{"formula": "(110)-oriented TaTi2Ge surface", "sg": "P4/mmm, #123", "case": "11.7 Å thick", "xc": "DFT-r2SCAN", "mean nearest-neighbour distance [Å]": 2.722, "slab thickness between the outermost nuclei [Å]": 9.985, "shortest interatomic distance [Å]": 2.672}
{"formula": "W7Co6", "sg": "R-3m", "xc": "MACE-MPA-0 (machine-learned potential)", "cell volume per atom [Å³/atom]": 13.2}
{"formula": "(100)-oriented ordered Mg0.4Cd0.4Zn0.2S surface", "sg": "Imm2, #44", "case": "4.0 Å thick", "xc": "HSE12s+SOC", "calculated lowest direct bandgap [eV]": 3.636}
{"formula": "Pb2RuKO6", "sg": "P21/c, #14", "xc": "DFT-r2SCAN", "remark": "doubtful", "magnetic moment [μ_B/atom]": 0.16}
{"formula": "ordered Sn0.5Ge0.5Se", "sg": "P21/c, #14", "case": "neutral point defect Ge_Se (next to 2 Ge and 1 Sn), 32 atoms per supercell", "xc": "B3LYP", "calculated energy gap between occupied and unoccupied states [eV]": 0.840}
{"formula": "MoLa2STe4", "sg": "Pm, #6", "xc": "optB88-vdW", "calculated Eg [eV]": 0.00}
{"formula": "PtS2O8", "sg": "C2/m, #12", "case": "neutral point defect Cu_i, 33-atom supercell, referenced to the pure elements", "xc": "r2SCAN+D3(BJ)", "ΔEf [eV]": -0.44}
{"formula": "AcKSeTe", "sg": "R3m, #160", "case": "neutral point defect Vac_Te, 28-atom supercell, referenced to the pure elements", "xc": "DFT-r2SCAN", "ΔEf [eV]": 4.45}
{"formula": "InAl7Pd2Ce", "sg": "Cm, #8", "xc": "DFT-HSE06", "remark": "doubtful: it includes the strain energy of another functional's geometry", "ΔHf [eV per atom]": -0.68}
{"formula": "(010)-oriented Hg2MgSeTe2 surface", "sg": "Cm, #8", "case": "4.5 Å thick", "xc": "DFT-HSE06", "mean nearest-neighbour distance [Å]": 2.627, "slab thickness between the outermost nuclei [Å]": 2.965, "shortest interatomic distance [Å]": 2.528}
{"formula": "GaCo2Ir", "sg": "F-43m, #216", "case": "point defect Mn_Co (next to 4 Co and 4 Ir), 1 in every 16 substituted", "xc": "DFT-PBEsol", "remark": "doubtful", "net spin magnetization integrated over the cell [μB]": 27.62}
{"formula": "(001)-oriented ZrSc2N3 surface", "sg": "Immm, #71", "case": "14.3 Å thick", "xc": "r2SCAN+D3(BJ)", "N(E) within ~0.2 eV of EF [states/eV per atom]": 0.276}
{"formula": "ordered PtSe1.5Te0.5", "sg": "P2/m, #10", "case": "isolated sheet, number of layers: 1", "xc": "DFT-r2SCAN", "electron affinity (EA) [eV]": 4.77}
{"formula": "Pb2Sn2S3Se", "sg": "P4mm", "xc": "DFT-PBEsol", "calculated Eg [eV]": 0.00}
{"formula": "Al3NiRu4Ge2", "sg": "C2/m, #12", "xc": "PET-OMat-S (machine-learned potential)", "cell volume per atom [Å³/atom]": 13.4}
{"formula": "ordered Hf0.5Zr0.5I0.5Br1.5Cl", "sg": "P1, #1", "xc": "r2SCAN+D3(BJ)", "ΔHf [eV per atom]": -1.79}
{"formula": "triclinic bismuth orthotantalate", "case": "point defect Pt_Bi (site 2 of 2), 1 in every 4 substituted", "xc": "DFT-r2SCAN", "substitution energy [eV]": 3.84}
{"formula": "ordered Mg1.5Zn0.5AgF5", "sg": "Cm, #8", "xc": "PET-MAD-S 1.6 (machine-learned potential)", "vt (polycrystal) [km/s]": 2.460, "ΘD (elastic) [K]": 354.8}
{"formula": "V2ZnHg3Ga2", "sg": "Fmmm", "xc": "DFT (LDA)", "N(E) within ~0.4 eV of EF [states/eV per atom]": 0.695, "ΔE_mix vs. P4/mmm VZn2Ga and P4/mmm VHg2Ga [meV/atom]": 29.33}
{"formula": "In7P5Sb2", "sg": "R3m, #160", "case": "neutral point defect Vac_In (site 2 of 7), 42 atoms per supercell", "xc": "r2SCAN+D3(BJ)", "remark": "doubtful: the moment doesn't fit the electron count, so bands are partly filled on this k-mesh", "net spin magnetization integrated over the cell [μB]": 2.111, "highest spin magnetic moment among all atomic sites [μB]": 0.358}
{"formula": "Cr3Si-type PtNb3", "case": "point defect Ni_Pt, dopant: Ni, 25%", "xc": "DFT (LDA)", "remark": "doubtful: the average over energy may be far from the value at the Fermi level itself, and can even change the other way", "N(E) within ~0.4 eV of EF [states/eV per atom]": 1.088}
{"formula": "Bi2Ba4O", "sg": "P21/m, #11", "case": "neutral point defect Vac_Bi (11-fold site), 28-atom supercell, referenced to the pure elements", "xc": "DFT-HSE06", "remark": "doubtful: it includes the strain energy of another functional's geometry", "ΔEf [eV]": 3.39}
{"formula": "Bi2Ca4Sb", "sg": "I-42d, #122", "case": "point defect Cd_Bi, 1 in every 8 substituted", "xc": "DFT-r2SCAN", "substitution energy [eV]": 0.57}
{"formula": "ordered LaNi2In0.5Ga1.5", "sg": "P-4m2, #115", "case": "neutral point defect Ga_La, 30-atom supercell, referenced to the pure elements", "xc": "r2SCAN+rVV10+SOC", "remark": "doubtful: it includes the strain energy of another functional's geometry", "ΔEf [eV]": 3.26}